First-principles data

Fe₄Rh₄Pt₅ (space group I4/m) by r²SCAN => magnetic moment 1.41 μ_B/atom
Ti₅Sb₃ (space group Pnma) by r²SCAN => magnetic moment 0.00 μ_B/atom
CoNiRhIr (space group R3m) by r²SCAN => magnetic moment 0.00 μ_B/atom
Fr₂K(CO₃)₂ (space group C2/m) by r²SCAN => magnetic moment 0.09 μ_B/atom
RbKPuBr₆ (space group Cc) by r2SCAN+U => magnetic moment 0.44 μ_B/atom
YBi₂NpO₈ (space group Cmmm) by r²SCAN => magnetic moment 0.00 μ_B/atom
CrHBr₄ (space group C2/c) by r2SCAN+U+rVV10 => magnetic moment 0.50 μ_B/atom
MoCo₃Ni₄ (space group I4/mmm) by r²SCAN => magnetic moment 0.86 μ_B/atom
RbFeNbTe3 (space group P21/m) by r2SCAN+rVV10 => magnetic moment 0.33 μ_B/atom
NaPbCu₂Cl₆ (space group P1) by r2SCAN+rVV10 => magnetic moment 0.10 μ_B/atom
LaGdCu₂O₂Se₂ (space group P4mm) by r²SCAN => magnetic moment 0.00 μ_B/atom
TiWO₄ (space group Cmmm) by r2SCAN+U => magnetic moment 0.00 μ_B/atom